At the rev-vdW-DF2 on r²SCAN+rVV10 geometries level, isolated Ni atom on a suspended pristine 1H-WS2 monolayer (remark: not checked against measurements) shows an energy barrier for passing through the monolayer from the landing site of 3.88 eV. According to rev-vdW-DF2 on r²SCAN+rVV10 geometries, one Mo atom on free-standing monolayer 1H-MoS2 with Re in place of one Mo (remark: not checked against measurements; a trap on the path costs more to leave; assumes that the spin changes freely) has an energy barrier for passing through the monolayer from the landing site of 1.48 eV. According to HSE06+rVV10 on r²SCAN+rVV10 geometries, single Fe atom on S-deficient freestanding monolayer 1T-TiS2, with a closest pair of S atoms removed from the top and bottom surfaces (remark: not checked against measurements; the empty opening is metastable; a trap on the path costs more to leave) has an energy barrier for passing through the monolayer from the landing site of 0.95 eV. According to rev-vdW-DF2 on r²SCAN+rVV10 geometries, isolated Al atom on defective free-standing ML 1H-MoSe2 (one V_Se, upper Se sublayer) (remark: not checked against measurements; assumes that the spin changes freely) has an Eb(top→bottom) through the sheet, referenced to the landing site of 2.88 eV and an Eb(bottom→top) through the sheet, referenced to the landing site of 2.05 eV. At the RPBE on r²SCAN+rVV10 geometries level, Cu single atom on a free-standing 1H-WS2 monolayer with a single O-for-S substitution in the top S layer (remark: not checked against measurements) shows an Eb(top→bottom) through the sheet, referenced to the landing site of 5.12 eV and an Eb(bottom→top) through the sheet, referenced to the landing site of 5.25 eV. At the HSE06+rVV10 on r²SCAN+rVV10 geometries level, a single Au atom on unsupported monolayer hexagonal BN with one B vacancy at 4% equibiaxial tensile strain (remark: not checked against measurements; assumes that the spin changes freely; leaving the opening costs more) shows an energy barrier for passing through the monolayer from the landing site of 0.61 eV. At the rev-vdW-DF2 on r²SCAN+rVV10 geometries level, one Li atom on free-standing single-layer 1H-MoS2 with a lone substitutional Re on one Mo position (remark: not checked against measurements) shows an energy barrier for passing through the monolayer from the landing site of 3.39 eV. At the rev-vdW-DF2 level, one iridium atom on an unsupported 1H-TaS2 monolayer with a pair of sulfur vacancies stacked directly above one another in the two faces (remark: not checked against measurements; leaving the opening costs more) shows an energy barrier for passing through the monolayer from the landing site of 1.52 eV. At the r²SCAN+rVV10 level, one Hf atom on free-standing monolayer 1H-MoS2 with a vacancy of one Mo and three of its S neighbours (cut from the upper face) (remark: not checked against measurements; the atom falls into the opening, which then holds it; a hop in from further out wasn't calculated; leaving the opening costs more) shows an Eb(top→bottom) through the sheet, referenced to the landing site of 0.00 eV and an Eb(bottom→top) through the sheet, referenced to the landing site of 0.00 eV. At the r²SCAN+rVV10 level, single Co atom on freestanding GaSe monolayer with one Se vacancy in the top Se layer (remark: not checked against measurements; a trap on the path costs more to leave; from below, a trap on the path costs more to leave; leaving the opening costs more) shows an Eb(top→bottom) through the sheet, referenced to the landing site of 1.26 eV and an Eb(bottom→top) through the sheet, referenced to the landing site of 0.03 eV. According to HSE06+rVV10 on r²SCAN+rVV10 geometries, isolated K atom on a suspended pristine 1T-HfSe2 monolayer (remark: not checked against measurements; may not be converged) has an energy barrier for passing through the monolayer from the landing site of 6.40 eV. According to rev-vdW-DF2 on r²SCAN+rVV10 geometries, isolated In atom on a suspended pristine 1T-SnS2 monolayer (remark: not checked against measurements; may not be converged) has an energy barrier for passing through the monolayer from the landing site of 3.23 eV and an activation energy for penetration of the sheet from its lowest-energy site of 3.26 eV. At the RPBE on r²SCAN+rVV10 geometries level, Co (single atom) / free-standing 1L h-BN with one V_N (remark: not checked against measurements; leaving the opening costs more) shows an Eb(top→bottom) through the sheet, referenced to the landing site of 3.27 eV and an Eb(bottom→top) through the sheet, referenced to the landing site of 3.27 eV. According to r²SCAN+rVV10, one V adatom on unsupported monolayer graphene bearing a divacancy in the 555-777 configuration (remark: not checked against measurements; assumes that the spin changes freely) has an energy barrier for passing through the monolayer from the landing site of 2.86 eV. At the RPBE on r²SCAN+rVV10 geometries level, Na adatom on freestanding 1T-PtSe2 (monolayer) with an isolated Pt vacancy (remark: not checked against measurements) shows an Eb(top→bottom) through the sheet, referenced to the landing site of 0.66 eV and an Eb(bottom→top) through the sheet, referenced to the landing site of 0.65 eV. According to RPBE on rev-vdW-DF2 geometries, one zinc atom on an unsupported 1H-NbS2 monolayer with a pair of sulfur vacancies stacked directly above one another in the two faces (remark: not checked against measurements) has an energy barrier for passing through the monolayer from the landing site of 2.04 eV.